Simulation summary

Compound, Space group, System, Method, Result
Ti4S7Te, Pm, (001) in-plane biaxial strain of -1%, PBE+D3(BJ), d_max from Ti to its first coordination shell 2.462 Å; out-of-plane strain normal to (001) 0.852 %
HfTi3O8, C2/m, -0.75% axial strain in the [001] direction, PBE, d_max from Ti to its first coordination shell 2.040 Å; average Poisson strain 0.271 %
Ta5TiC6, C2/m, (001) in-plane biaxial strain of -3%, r2SCAN, d_max from Ti to its first coordination shell 2.177 Å; out-of-plane strain normal to (001) 2.061 %
Ti4NbN5, C2/m, (010) in-plane biaxial strain of +1%, r2SCAN, d_max from Ti to its first coordination shell 2.165 Å; out-of-plane strain normal to (010) -0.689 %
HfTiO4, Pc, (010) in-plane biaxial strain of -1%, PBEsol, d_max from Ti to its first coordination shell 2.161 Å; out-of-plane strain normal to (010) 1.027 %
Hf3Ti2NbN6, Amm2, -, PBEsol, d_max from Ti to its first coordination shell 2.249 Å
TiVO4, Pc, -0.75% axial strain in the [010] direction, PBEsol, d_max from Ti to its first coordination shell 2.116 Å; average Poisson strain 0.298 %
W2Ti2Si3Ge, Pmm2, (010) in-plane biaxial strain of +1%, PBEsol, d_max from Ti to its first coordination shell 3.072 Å; out-of-plane strain normal to (010) -0.832 %
ZrTiO4, Cmmm, +1.5% uniaxial strain along [001], PBE, d_max from Ti to its first coordination shell 2.025 Å; average Poisson strain -0.505 %
CrTiCN, Cm, (001) in-plane biaxial strain of -1.2%, PBEsol, d_max from Ti to its first coordination shell 2.099 Å; out-of-plane strain normal to (001) 0.716 %
TiSi, Cmmm, (001) in-plane biaxial strain of -4.5%, PBEsol, d_max from Ti to its first coordination shell 2.783 Å; out-of-plane strain normal to (001) 4.063 %
TaTi3Si4, Pmmm, +1.6% axial strain in the [100] direction, PBEsol, d_max from Ti to its first coordination shell 2.876 Å; average Poisson strain -0.546 %